Simulation summary

At the PBE+D3(BJ) level, ordered W0.75Mo0.25Se2 (Pmm2, orthorhombic) (-1.5% isotropic strain within the (010) plane) shows a largest Se–ligand distance in the first coordination shell of 2.526 Å and a (010) out-of-plane strain of 0.596 %.
At the PBE+D3(BJ) level, ordered SnS0.5Se1.5 (P2/m, monoclinic) (+1.2% isotropic strain within the (001) plane) shows a largest Se–ligand distance in the first coordination shell of 2.734 Å and a (001) out-of-plane strain of -1.387 %.
According to GGA-PBE, Al6Se7 (P21/m, monoclinic) (-1% isotropic strain within the (100) plane) has a largest Se–ligand distance in the first coordination shell of 2.733 Å and a (100) out-of-plane strain of 0.610 %.
According to GGA-PBEsol, InVSe4 (P21/c, monoclinic) (under uniaxial strain of +0.5% in the [010] direction) has a largest Se–ligand distance in the first coordination shell of 2.913 Å and a mean transverse normal strain of -0.123 %.
According to GGA-PBEsol, MgCd3S2Se2 (Amm2, orthorhombic) has a largest Se–ligand distance in the first coordination shell of 2.617 Å.
At the PBE+D3(BJ) level, W4S7Se (Pm) (+1% uniaxial strain along [010]) shows a largest Se–ligand distance in the first coordination shell of 2.531 Å and a mean transverse normal strain of -0.172 %.
At the PBE+D3(BJ) level, Sb2Se3 (Pnma, orthorhombic) (under uniaxial strain of +2% in the [010] direction) shows a largest Se–ligand distance in the first coordination shell of 2.802 Å and a mean transverse normal strain of -0.677 %.
At the GGA-PBE level, Cd2ZnS2Se (Imm2, orthorhombic) (-0.8% isotropic strain within the (010) plane) shows a largest Se–ligand distance in the first coordination shell of 2.647 Å and a (010) out-of-plane strain of 0.715 %.
At the PBE+D3(BJ) level, Al4Se3Te3 (P2/m) (-0.5% biaxial strain in the (001) plane) shows a largest Se–ligand distance in the first coordination shell of 2.834 Å and a (001) out-of-plane strain of 0.286 %.
At the r²SCAN level, ordered GeSe0.5Te0.5 (Cm, monoclinic) (+2% isotropic strain within the (010) plane) shows a largest Se–ligand distance in the first coordination shell of 3.350 Å and a (010) out-of-plane strain of -0.891 %.
At the GGA-PBEsol level, VOSe (Cmmm, orthorhombic) (under uniaxial strain of -3.6% in the [100] direction) shows a largest Se–ligand distance in the first coordination shell of 2.525 Å and a mean transverse normal strain of 1.089 %.
According to GGA-PBE, příbramite (CuSbSe2) (+1.2% isotropic strain within the (010) plane) has a largest Se–ligand distance in the first coordination shell of 2.767 Å and a (010) out-of-plane strain of -0.737 %.
At the GGA-PBE level, CsRbSc2Se4 (C2/m, monoclinic) (under uniaxial strain of -1% in the [001] direction) shows a largest Se–ligand distance in the first coordination shell of 2.780 Å and a mean transverse normal strain of 0.245 %.
At the GGA-PBE level, Hg3ZnCdSeTe4 (Cm, monoclinic) (+2.4% isotropic strain within the (010) plane) shows a largest Se–ligand distance in the first coordination shell of 2.779 Å and a (010) out-of-plane strain of -1.832 %.
According to GGA-PBE, CuGaSSe (Cc, monoclinic) (+1.2% isotropic strain within the (100) plane) has a largest Se–ligand distance in the first coordination shell of 2.483 Å and a (100) out-of-plane strain of -0.763 %.
According to GGA-PBE, ZrSnSe4 (Imma, orthorhombic) has a largest Se–ligand distance in the first coordination shell of 2.827 Å.
At the GGA-PBEsol level, β-CuSe (-1.6% isotropic strain within the (001) plane) shows a largest Se–ligand distance in the first coordination shell of 2.446 Å.
At the GGA-PBE level, Hf2SnSe6 (Immm, orthorhombic) (under 2 GPa) shows a largest Se–ligand distance in the first coordination shell of 3.076 Å and a relative volume variation of -2.850 %.
According to PBE+D3(BJ), ordered SnS1.5Se0.5 (P21/m, monoclinic) (-1.5% isotropic strain within the (001) plane) has a largest Se–ligand distance in the first coordination shell of 2.690 Å and a (001) out-of-plane strain of 1.360 %.
At the rev-vdW-DF2 level, Sn3S2Se (C2/m, monoclinic) (under uniaxial strain of -2% in the [001] direction) shows a largest Se–ligand distance in the first coordination shell of 3.004 Å and a mean transverse normal strain of 0.620 %.
According to PBE+D3(BJ), NbW3S7Se (Pm, monoclinic) (under uniaxial strain of -1% in the [100] direction) has a largest Se–ligand distance in the first coordination shell of 2.534 Å and a mean transverse normal strain of 0.167 %.
According to GGA-PBE, Cd2SeSO8 (Amm2) (-1.6% biaxial strain in the (001) plane) has a largest Se–ligand distance in the first coordination shell of 1.694 Å and a (001) out-of-plane strain of 1.655 %.
At the rev-vdW-DF2 level, Ga4TeSe2S (Cm, monoclinic) (+2.4% isotropic strain within the (001) plane) shows a largest Se–ligand distance in the first coordination shell of 2.483 Å and a (001) out-of-plane strain of -1.476 %.
At the rev-vdW-DF2 level, Ge4SSe3 (Pmc21) shows a largest Se–ligand distance in the first coordination shell of 2.615 Å.